Simulation summary

With DFT (r2SCAN), we obtain for rhombohedral Pm$_6$UO$_{12}$ (promethium uranium oxide) (R$\bar{3}$) (remark: 4f levels left out) an E$_{form}$ (SOC) of -3.726 eV/atom.